First-principles data

crystal	space group	theory	static dielectric constant ε0	expt.
BaGa2O4	Pna21	r2SCANh	10.6	-
Cs3LuHf2Ge3TeO16	Cm	r2SCANh	7.1	-
CaMo2O7	P21	HSE	5.8	-
CaGaB3O7	Cmme	r²SCAN	11.8	-
FeAl2V3O12	C2/m	r2SCAN+U, with HSE06's ε∞	27.1	-
rhombohedral WNbLiO6	R3	r²SCAN	35.9	-
monoclinic SnTi4Cu5Na10O20	C2/m	r2SCAN+U, with HSE06's ε∞	23.5	-
cubic LaCa3Sb3	P2_13	HSEsol	22.6	-
orthorhombic Al2SiO5	Cmc2_1	r²SCAN	5.3	Al2SiO5 (sillimanite, Pnma): static permittivity 9.29
monoclinic La5Sr3Li3O12	Pm	HSE	21.8	-
pyrochlore gadolinium pyrogermanate	-	r2SCAN, with HSE06's ε∞	17.5	-
orthorhombic TiZnCuO4	Imma	r2SCAN+U, with HSE06's ε∞	53.4	-
boric oxide-II	-	r²SCAN	6.2	B2O3 (amorphous): static permittivity 3.2 (trace sodium oxide impurity)
orthorhombic Ta2HfO7	Pnna	r²SCAN	29.0	-
monoclinic NaVO3 (sodium trioxovanadate(V))	Cc	r²SCAN	19.9	NaVO3 (α, C2/c): static permittivity 17 (single crystal, along Z)
tetragonal GaLuCs2O4	I-4	r2SCANh	11.9	-